Computed values

Within LDA, AgZnSH (R-3m) (remark: doubtful) is found to have an electron band mass of 0.60 mₑ.